First-principles data

a CrIr4(001) slab (#87) (5.7 Å film) was studied in r2SCAN+rVV10, where its DOS near E_F (about ±0.2 eV) equals 0.999 states/eV per atom, its spin polarization near the Fermi level equals 15.58 % and its largest on-site spin moment equals 3.433 μ_B.

A film with its surfaces parallel to the (010) planes of MnFe6Al5 (about 12 Å thick ({110} on the underlying cubic axes), with Ga for the outermost Al) was studied in DFT (PBEsol), where its DOS near E_F (about ±0.2 eV) equals 1.088 states/eV per atom, its spin polarization near the Fermi level equals -17.13 % and its largest on-site spin moment equals 1.982 μ_B.

Within DFT-LDA, the (110) surface of Y5Cu4Ga (P4/mmm) (7.3 Å film) is found to have a DOS near E_F (about ±0.2 eV) of 0.895 states/eV per atom.

Within HSE06 hybrid DFT, BaPd2GeAs (#139) (remark: doubtful) is found to have a DOS near E_F (about ±0.2 eV) of 0.293 states/eV per atom.

an Ag3SeF2(010) slab (#71) (7.7 Å film) was studied in r2SCAN+SOC, where its DOS near E_F (about ±0.2 eV) equals 0.240 states/eV per atom.

Within OFR2, ZrIrAs (Imm2) is found to have a DOS near E_F (about ±0.2 eV) of 0.375 states/eV per atom.

Within vdW-DF3-opt2, a film with its surfaces parallel to the (100) planes of CaPt2Ga2 (about 8 Å thick (on the ordered crystal's own axes)) is found to have a DOS near E_F (about ±0.2 eV) of 0.449 states/eV per atom.

a Fe3Ga2(11-20) slab (#166) (8.1 Å film) was studied in DFT-LDA, where its DOS near E_F (about ±0.2 eV) equals 0.986 states/eV per atom, its spin polarization near the Fermi level equals -40.32 % and its largest on-site spin moment equals 2.303 μ_B.

a TiRuRhAl(110) slab (#216) (8.5 Å film) was studied in DFT (PBEsol), where its DOS near E_F (about ±0.2 eV) equals 0.508 states/eV per atom.

Within r2SCAN meta-GGA, a film with its surfaces parallel to the (110) planes of TiNb (about 14 Å thick, with Fe for the outermost Nb) (remark: doubtful) is found to have a DOS near E_F (about ±0.2 eV) of 1.427 states/eV per atom, a spin polarization near the Fermi level of -11.07 % and a largest on-site spin moment of 2.387 μ_B.

a Fe2CoPt3(001) slab (#10) (13.0 Å film) was studied in DFT (PBEsol), where its DOS near E_F (about ±0.2 eV) equals 0.908 states/eV per atom, its spin polarization near the Fermi level equals -54.62 % and its largest on-site spin moment equals 3.063 μ_B.

Within v2-sregTM, a SrMg2Pt(001) slab (#63) (8.1 Å film) is found to have a DOS near E_F (about ±0.2 eV) of 0.578 states/eV per atom.

Within r2SCAN meta-GGA, a film with its surfaces parallel to the (100) planes of SrPd2InSn (about 9 Å thick (on the ordered crystal's own axes), with Ge for the outermost Sn) is found to have a DOS near E_F (about ±0.2 eV) of 0.562 states/eV per atom.

Within DFT-LDA, an Y2ScGa6(10-10) slab (#191) (19.0 Å film) is found to have a DOS near E_F (about ±0.2 eV) of 0.514 states/eV per atom.

an AgCu2Zn3(110) slab (#123) (4.0 Å film) was studied in WC (remark: doubtful), where its DOS near E_F (about ±0.2 eV) equals 0.391 states/eV per atom.

Within SG4, a film with its surfaces parallel to the (101) planes of Hf2Ni2Ga (about 12 Å thick (on the ordered crystal's own axes)) is found to have a DOS near E_F (about ±0.2 eV) of 0.711 states/eV per atom.

The (010) surface of Sc3RhGaAl2Sn2 (Amm2) (6.0 Å film) was studied in r2SCAN+rVV10 (remark: doubtful), where its DOS near E_F (about ±0.2 eV) equals 0.582 states/eV per atom.

Within TM, the (010) surface of Ga (Cmcm) (16.0 Å film) is found to have a DOS near E_F (about ±0.2 eV) of 0.393 states/eV per atom.

a BaLa2Pt(11-20) slab (#166) (8.4 Å film) was studied in r2SCAN+SOC, where its DOS near E_F (about ±0.2 eV) equals 1.666 states/eV per atom.

Within r2SCAN meta-GGA, the (110) surface of Ti2Te (I4/mmm) (12.3 Å film) is found to have a DOS near E_F (about ±0.2 eV) of 1.109 states/eV per atom.

Within HSE03, a film with its surfaces parallel to the (001) planes of VPd (about 12 Å thick, with Ag for the outermost Pd) (remark: doubtful) is found to have a DOS near E_F (about ±0.2 eV) of 0.639 states/eV per atom.

Within DFT (PBEsol), a Ti3TaRu4(110) slab (#123) (4.3 Å film) (remark: doubtful) is found to have a DOS near E_F (about ±0.2 eV) of 0.692 states/eV per atom.

a Sc2ZnAl(110) slab (#123) (9.3 Å film) was studied in DFT (PBEsol), where its DOS near E_F (about ±0.2 eV) equals 0.908 states/eV per atom.

Within r2SCAN meta-GGA, a LaGa3(100) slab (#12) (10.9 Å film) is found to have a DOS near E_F (about ±0.2 eV) of 0.337 states/eV per atom.